Calculated properties

We ran GGA-PBEsol on trigonal BaSi₂ in P-3m1 and found that its ΔHf is -0.44 eV/atom. As measured, BaSi2 (Pnma) has a formation enthalpy of -36.6 kcal/mol (298 K).